First-principles data

Within LDA, orthorhombic TiOHCl [Pmm2, orthorhombic] (under biaxial strain of -1.6% in the (001) plane) is found to have a density of states within about 0.2 eV of the Fermi energy of 0.573 states/eV per atom, a mean Fermi velocity ⟨vF⟩ of 1.872 10⁵ m/s, a spin polarization near EF of -22.84 % and a maximum atom-resolved spin moment of 0.222 μ_B.
trigonal Ge2BiGaS5 [P3m1, trigonal] (pressure: 1.5 GPa) was studied in rev-vdW-DF2, where its computed lowest direct bandgap equals 0.510 eV.
Within PBEsol, tetragonal Bi2O2Se [I4/mmm, tetragonal] (under biaxial strain of +2.4% in the (110) plane) is found to have a strain energy per atom of 9.935 meV per atom and a mean biaxial stress (tension positive) of 3.658 GPa.
Within PBEsol, orthorhombic InBAsP [Pmn21, orthorhombic] is found to have a volume of 18.7 Å³/atom.
Within PBEsol, tetragonal LaPbAlTiO6 [I-4m2, tetragonal] is found to have a computed energy gap of 2.54 eV.
rhombohedral In4Ga3P2As5 [R3m, rhombohedral] ((0001)-plane biaxial strain: +2.4%, cell clamped out of plane) was studied in PBE, where its computed energy gap equals 0.00 eV.
Within PBE, monoclinic GaAl3B2P6 [Cm, monoclinic] is found to have a shortest P–X distance (X in the first shell) of 1.999 Å and a first-shell P bond distance (max.) of 2.396 Å.
Within PBEsol, tetragonal ordered Zn0.2Hg0.8S [I-4m2, tetragonal] is found to have a bulk elastic modulus of 63 GPa.
tetragonal HfZr2N3 [I4/mmm, tetragonal] ([001] axis strained uniaxially by +1.6%) was studied in PBEsol, where its volume equals 11.8 Å³/atom.
monoclinic ordered In0.5Ga1.5O3 [Cm, monoclinic] (under biaxial strain of -1.6% in the (100) plane) was studied in PBEsol, where its lattice parameter a equals 11.38 Å, its cell length b equals 3.125 Å, its lattice constant c equals 6.643 Å, its mass density equals 6.177 g/cm3, its average nearest-neighbor distance equals 1.891 Å and its shortest Ga–X distance (X in the first shell) equals 1.793 Å.
Within PBEsol, tetragonal ordered In0.5Al0.5P [P-4m2, tetragonal] ((001)-plane biaxial strain: -1.5%, cell clamped out of plane) is found to have an average nearest-neighbor distance of 2.396 Å, a shortest Al–X distance (X in the first shell) of 2.360 Å and a first-shell Al bond distance (max.) of 2.360 Å.
orthorhombic ordered Zr0.25Ti0.75O2 [Cmmm, orthorhombic] (+4.5% shear deformation between [100] and [010]) was studied in GFN1-xTB (tight binding), where its softest optical mode frequency at q = 0 (negative if unstable) equals -182.7 cm^-1.